With r2SCAN, we obtain for Se substituting for O in Cu6ZnO8 (I4/mmm) (1 in 16) a cell parameter along the c axis of 9.195 Å, a ⟨d$_{NN}$⟩ (dopant site, 3-fold coordination) of 2.219 Å and a per-atom volume change ΔV/V$_{0}$ of 5.736 %.
Calculations on Ta$_{2}$Co$_{5}$NiAl$_{4}$ (#139) with MACE-MPA-0 (machine-learned potential) yield a VRH shear modulus G of 81.03 GPa, an aggregate Young's modulus Y (VRH) of 212.9 GPa, a max. Γ phonon freq. (computed cell) of 347.7 cm⁻¹, an excess enthalpy over a mechanical mixture of P4/mmm TaCo$_{3}$Al$_{2}$ and P4/mmm TaNi$_{3}$Al$_{2}$ of 0.464 meV atom⁻¹, a Poisson's ratio (Voigt–Reuss–Hill average) of 0.314 and an aggregate compressional wave velocity V$_{P}$ of 5.743 km/s.
Calculations on AgRhF$_{5}$ (#15) with TM yield a DOS within ~0.4 eV of E$_{F}$ of 0.578 states/eV per atom, a spin polarization near the Fermi level of -46.16 % and a max. atomic spin moment m$_{s}$ of 0.441 Bohr magnetons.
With PBEsol, we obtain for neutral antisite Sb on the S sublattice (3-fold site) in a sheet of Sb$_{2}$S$_{3}$ (simulation box of 30 atoms) (remark: doubtful) an E$_{vac}$ − E$_{F}$ of 5.14 eV.
Calculations on K$_{2}$Li$_{2}$ThS$_{4}$ (#12) with PET-MAD-S 1.6 (machine-learned potential) yield a heat of formation of -1.85 eV per atom.
Calculations on Sn at the B position in Be$_{2}$H$_{4}$BNO$_{3}$F$_{2}$ (#146) (sublattice concentration 1/4) with rVV10 yield a M$_{tot}$ per cell of 1 Bohr magnetons.
Calculations on the MoSi2-type OsAl$_{2}$ (001) surface (slab thickness = 8.3 Å) with rSCAN yield a γ$_{surf}$ of 2.12 J/m^2.
Calculations on N substituting for O (site 3 of 3) in Lu2Ge2O7 (C2/m) (1 in 21) with r²SCAN+D3(BJ)-ATM yield a computed energy gap between occupied and unoccupied states of 1.781 eV.
Calculations on the Sc$_{2}$RuSn (110) surface (#123) (slab thickness = 9.1 Å) with LDA (remark: doubtful) yield a DOS within ~0.2 eV of E$_{F}$ of 0.867 states/eV per atom.
With r2SCAN, we obtain for B substituting for Zn in Rb2ZnPo2 (Ibam) (1 in 6) a lattice parameter a of 7.691 Å, a lattice parameter b of 14.91 Å, a cell parameter along the c axis of 7.230 Å, a ⟨d$_{NN}$⟩ (dopant site, 4-fold coordination) of 2.606 Å and a per-atom volume change ΔV/V$_{0}$ of -1.137 %.
Calculations on a neutral Ga vacancy (next to 2 Ni) in CaNiGa4 (Pmma) (24-atom cell) with PBEsol yield a mean outward displacement of first-shell atoms from the defect site of -0.022 Å and a largest displacement of a host atom of 0.174 Å.
With PBEsol+DMFT, we obtain for the (110) surface of ZrTiPd (I4mm) (11.2 Å film) a largest local d moment surviving at long times in the paramagnet of 0.430 Bohr magnetons, a max. d-shell μ$_{inst}$ of 1.715 Bohr magnetons and a mass enhancement m*/m of 1.175.
Calculations on the Cu$_{2}$O (101) surface (#96) (slab thickness = 10.5 Å) with PBEsol (remark: doubtful: the cells may differ in a second way, such as a distortion that only some of them made, so their differences needn't come from the stated change) yield an electron affinity (EA) of 4.76 eV. As measured, Cu2O (cuprite, Pn-3m) has an electron affinity of 3.3 eV (approximate).
Calculations on a sheet of PVS4 (C2/m) (2 layers) with rVV10 yield a DOS within ~0.2 eV of E$_{F}$ of 0.431 states/eV per atom, a spin polarization near the Fermi level of 11.07 % and a max. atomic spin moment m$_{s}$ of 0.210 Bohr magnetons.
Calculations on the CrRu$_{5}$Al$_{4}$ (110) surface (#123) (slab thickness = 8.4 Å) with AM05 yield an E$_{vac}$ − E$_{F}$ of 4.61 eV.
Calculations on the (100) surface of MgNiSn2 (Cmmm) (4.6 Å film) with PBEsol+DMFT yield a largest local d moment surviving at long times in the paramagnet of 0.037 Bohr magnetons, a max. d-shell μ$_{inst}$ of 0.903 Bohr magnetons and a mass enhancement m*/m of 1.078.
With PBEsol, we obtain for Se substituting for O (site 4 of 4) in La2ZnO4 (P-1) (1 in 16) an energy of substitution of 2.30 eV.
With PBEsol, we obtain for Sc at the Zr position in Hf$_{3}$Zr$_{2}$Ge$_{3}$ (#193) (sublattice concentration 1/8) a DOS within ~0.4 eV of E$_{F}$ of 0.510 states/eV per atom.
With PBEsol, we obtain for a neutral O interstitial in MgRh2Al (Fm-3m) (32-atom cell, from the pure elements) an energy of formation of -0.08 eV.
With optB86b-vdW, we obtain for the (110) surface of ScHfRhCo (F-43m) (11.2 Å film) a DOS within ~0.2 eV of E$_{F}$ of 0.621 states/eV per atom, a spin polarization near the Fermi level of -1.98 % and a max. atomic spin moment m$_{s}$ of 0.186 Bohr magnetons.
With PBEsol, we obtain for a (11$\bar{2}$0)-oriented film of TaWC$_{2}$ (≈7 Å thick, Ta → Ti substitution at the outermost Ta sites) a mean nearest-neighbour distance of 2.094 Å, a vertical distance between the top and bottom atoms of 5.795 Å and a separation between a replacement atom and the closest atom in the rest of the thin film of 1.994 Å.
With PBEsol, we obtain for Yb$_{4}$Rh$_{7}$Sb$_{6}$ (#229) (remark: doubtful: two programs disagree under PBEsol) a DOS within ~0.4 eV of E$_{F}$ of 3.802 states/eV per atom.
With r²SCAN+D3(BJ)-ATM, we obtain for the Zr$_{8}$N$_{3}$O$_{2}$ (110) surface (#12) (slab thickness = 11.0 Å) a γ$_{surf}$ of 2.12 J/m^2.
Calculations on Mn at the W position in Nb$_{6}$WRh (#200) (sublattice concentration 1/4) with r2SCAN yield a DOS within ~0.4 eV of E$_{F}$ of 0.923 states/eV per atom.